Computed values

| Compound | Symmetry | System | Method | Remark | Result |
|---|---|---|---|---|---|
| GeS2 (germanium(IV) sulfide) | P4_2/nmc | substitutional Se impurity at the S site, 1 out of 16 | optPBE-vdW | - | substitution energy E_sub 0.36 eV |
| K-Ba-Bi compound KBaBi | P6_3/mmc | - | PET-MAD-S 1.6 (machine-learned potential) | without LO-TO splitting | highest optical phonon frequency at Γ 131 cm^-1 |
| Zr4TiN5 (zirconium titanium nitride) | I4/m | neutral Zr-site vacancy, 30-atom supercell | r²SCAN | - | mean density of states in a window of roughly ±0.4 eV centred on EF 0.271 states/eV per atom |
| Ba2Ag4SnGe3 (barium silver tin germanide) | P-4m2 | neutral Ge-site vacancy (5-fold site), 30 atoms per supercell, pure elements as reference | SevenNet-l3i5 (machine-learned potential) | - | formation enthalpy 0.79 eV |
| Zr2HfS3Se3 | R3 | two-dimensional crystal, number of layers: 2 | rVV10 | doubtful | VBM depth below vacuum 5.97 eV |
| Sc4RuZn | P4/mmm | (110) surface, 9.1 Å film | PBEsol | - | work function 3.65 eV |
| UBi2 (uranium dibismuthide) | P4/nmm | (100) surface, slab thickness = 8.8 Å | PBEsol | not the ground state; doubtful: the cells may differ in a second way, such as a distortion that only some of them made, so their differences needn't come from the stated change | work function 4.44 eV |
| In2Al3As5 (indium aluminum arsenide) | Cm | (010) surface, slab thickness = 8.3 Å | mBEEF | - | VBM depth below vacuum 5.65 eV |
| NaLi2Au3C6 (sodium lithium gold carbide) | R32 | - | PET-OMAD-S (machine-learned potential) | - | bulk modulus B0 37 GPa |
| GaAl5P6 (gallium aluminum phosphide) | P31m | neutral Al-site vacancy (site 1 of 2), 36 atoms per supercell, pure elements as reference | SevenNet-l3i5 (machine-learned potential) | - | formation enthalpy 3.85 eV |
| Ba3LaTa2O9 | P-3m1 | Sb substituting for Ta, 1 in 6 | HSE06 | - | substitution energy E_sub 2.61 eV |
| Mn6FeCo5 | Immm | (001) surface, 11.9 Å film | PBEsol | - | mean nearest-neighbour (NN) spacing 2.372 Å; distance between the top and bottom atomic planes of the slab 9.995 Å; minimum interatomic distance 2.300 Å |
| BaCaAl4O8 | Pm | - | HSE06 | - | median energy of optical transitions 13.92 eV; alloy formation enthalpy from the P21/m parent compounds CaAl2O4 and BaAl2O4 35.76 meV per atom |
| K5AuCl4 (potassium gold chloride) | C2/m | (110) surface, slab thickness = 12.6 Å | PBEsol | - | calculated Eg^dir 3.537 eV |
| Pt-Ag compound Pt7Ag6 | R-3m | (10-11) surface, slab thickness = 9.0 Å | r²SCAN+SOC | - | work function 4.57 eV |
| Cr2Se3 | P-31c | Ni substituting for Cr (site 2 of 3), 1 in 16 | optB86b-vdW | doubtful | mean density of states in a window of roughly ±0.4 eV centred on EF 0.437 states/eV per atom; net spin magnetization integrated over the cell 42.14 μ_B; maximum site-projected spin moment 3.018 μ_B |